Calculated properties

Task: estimate the DFT-r2SCAN result for a 2D sheet of PtZrS₂Se₂ (remark: doubtful).
Answer: ionization potential 6.14 eV

Q: What does DFT (LDA) give for a CuPt-ordered Ga₂PAs(112̄0) slab (film thickness 7.8 Å)?
A: The ionization potential is 5.35 eV.

Q: What does DFT-PBEsol give for a Hg₃SeTe₂(112̄0) slab (P3m1, trigonal) (film thickness 6.8 Å)?
A: The E_vac − E_CBM is 4.30 eV.

Q: What does DFT-PBEsol give for WMoHf₂O₁₀ (Pm, monoclinic)?
A: The V/N is 17.3 Å3/atom.

Q: What does DFT-PBEsol give for a 2D sheet of SnNiO₂?
A: The ionization potential is 4.20 eV.

Task: estimate the rev-vdW-DF2 result for WMoSeTe₃ (Pmm2, orthorhombic).
Answer: ΔEf -0.26 eV atom⁻¹

Q: What does DFT-r2SCAN give for Cd incorporated on the Ga sublattice (Cd_{Ga}) (site 2 of 3) in Ga₇AlPt₄ (P4̄3m, cubic) (substituted fraction x = 1/28) (remark: doubtful)?
A: The substitutional energy is 0.60 eV.

Q: What does DFT-PBE give for a L10 GaMn(101) slab (P4/mmm, tetragonal) (film thickness 13.1 Å)?
A: The near-Fermi-level density of states (DOS, window half-width ≈ 0.2 eV) is 0.584 states/eV per atom, the spin polarisation in the vicinity of the Fermi level is -32.15 % and the highest spin moment of any atom is 2.984 μ_B.

Q: What does SevenNet-0 (machine-learned potential) give for a MnP-type vanadium(II) sulfide(100) slab (film thickness 8.8 Å)?
A: The γ_surf is 0.99 J/m2.

Q: What does DFT-PBE give for TiTa₂Ge₂Si₄ (C222, orthorhombic)?
A: The ρ_calc is 8.168 g cm⁻³, the average distance from each atom to its closest neighbor is 2.599 Å, the length of lattice vector a is 4.826 Å, the cell parameter along the b axis is 8.412 Å, the unit cell dimension c is 6.685 Å and the average distance from Ta to its 10 nearest neighbors is 2.737 Å.

Q: What does DFT-PBE give for a neutral Sc vacancy (site 1 of 2) in YScAlN3 (C2/m) (36-atom cell) (remark: doubtful: the moment doesn't fit the electron count, so bands are partly filled on this k-mesh)?
A: The cell spin magnetic moment is 1.128 μ_B and the highest spin moment of any atom is 0.196 μ_B.

Q: What does DFT-PBE give for Sr2TiRuO6 (P4/mmm)?
A: The ΔEf is -2.50 eV atom⁻¹.

Q: What does DFT-r2SCAN give for P substituting for B in Nb3B2 (P4/mbm) (1 in 12)?
A: The substitutional energy is -0.55 eV.

Task: estimate the DFT-PBE result for a sheet of MoAsF (R3m) (3 layers) (remark: doubtful).
Answer: ionization potential 5.73 eV

Task: estimate the HSE06@PBE result for a Ga₂AlAs₃(112̄0) slab (P3m1, trigonal) (film thickness 6.0 Å).
Answer: E_vac − E_CBM 4.61 eV

Task: estimate the DFT-HSE06 result for Sb incorporated on the Sn sublattice (Sb_{Sn}) in rhombohedral Sn₂K₂O₃ (R3̄m, rhombohedral) (substituted fraction x = 1/8).
Answer: calculated energy of the lowest unoccupied state relative to the highest occupied state 0.000 eV and highest spin moment of any atom 0.122 μ_B

Q: What does DFT-PBE give for AlMn₂Sb (P2₁, monoclinic)?
A: The near-Fermi-level density of states (DOS, window half-width ≈ 0.2 eV) is 0.511 states/eV per atom, the spin polarisation in the vicinity of the Fermi level is -42.50 % and the highest spin moment of any atom is 2.346 μ_B.

Task: estimate the DFT-r2SCAN result for a neutral missing Fe atom (V_{Fe}) in L12 FePd₃ (in the palladium-rich limit, using a cell of 32 atoms) (remark: doubtful: it includes the strain energy of another functional's geometry).
Answer: E_f 0.82 eV

Task: estimate the PBE+rVV10L result for BeCo (Pm-3m).
Answer: calculated bandgap 0.00 eV

Q: What does DFT-r2SCAN give for the (111) surface of Ru (Fm-3m) (11.0 Å film)?
A: The work function Φ is 4.93 eV.
Experiment gives Ru (hexagonal close packed, P63/mmc) a work function of 4.71 eV.

Q: What does DFT-PBEsol give for spinel manganese orthotitanate (Fd3̄m, cubic) (remark: not the ground state)?
A: The ΔEf is -2.09 eV atom⁻¹.
Measurements on Mn2TiO4 (tetragonal, P4122) find a formation enthalpy of -1750 kJ/mol, or -2.5911 eV/atom (298 K).

Task: estimate the DFT-PBE result for Fe substituting for Mo in MoCoAl2 (P4/mmm) (1 in 8).
Answer: length of lattice vector a 2.804 Å, unit cell dimension c 6.790 Å, average distance from the dopant site to its 12 nearest neighbors 2.747 Å and relative variation of the volume per atom -0.879 %

Q: What does DFT-PBEsol give for the (11-20) surface of w-BN (P63mc) (6.4 Å film)?
A: The γ_surf is 2.59 J/m2.

Q: What does DFT-PBEsol give for a MnBe₃(111) slab (Pm3̄m, cubic) (film thickness 11.2 Å)?
A: The work function Φ is 5.28 eV.

Task: estimate the DFT-r2SCAN result for a PaSO(110) slab (F4̄3m, cubic) (film thickness 8.4 Å).
Answer: near-Fermi-level density of states (DOS, window half-width ≈ 0.2 eV) 1.674 states/eV per atom

Q: What does DFT (LDA) give for L10 NiFe?
A: The magnetic moment is 1.66 Bohr magnetons per atom.
In experiments on Fe0.5Ni0.5 (alloy, Fm-3m), the saturation moment per atom is 1.56 μB (single crystal, 300 K, disordered, volume magnetization).

Task: estimate the PBE+D4 result for GaAlIn₆P₈ (Pm, monoclinic).
Answer: harmonic average of the effective mass of holes over crystal directions 0.169 m₀

Task: estimate the DFT-PBE result for HfZrTi2O8 (P1).
Answer: calculated bandgap 2.88 eV

Q: What does DFT-PBEsol give for the (11-20) surface of CoPd (P-6m2) (8.0 Å film)?
A: The average distance from each atom to its closest neighbor is 2.420 Å, the film thickness (nucleus to nucleus) is 6.840 Å and the shortest nearest-neighbor distance is 2.307 Å.

Task: estimate the r²SCAN+D3(BJ)-ATM result for a neutral missing Ge atom (V_{Ge}) in SnGeO₄ (Cmmm, orthorhombic) (cell size N_atoms = 24).
Answer: cell spin magnetic moment 4 μ_B and highest spin moment of any atom 0.521 μ_B

Q: What does DFT-PBE give for a Ti₅ZrN₆(100) slab (C2/m, monoclinic) (film thickness 6.5 Å)?
A: The near-Fermi-level density of states (DOS, window half-width ≈ 0.2 eV) is 0.384 states/eV per atom.

Task: estimate the DFT-r2SCAN result for vanadium incorporated on the Ta sublattice in W₂TaSi₆ (C2/m, monoclinic) (substituted fraction x = 1/5).
Answer: length of lattice vector a 8.517 Å, cell parameter along the b axis 3.220 Å, unit cell dimension c 9.666 Å, average distance from the dopant site to its 10 nearest neighbors 2.595 Å and relative variation of the volume per atom -0.849 %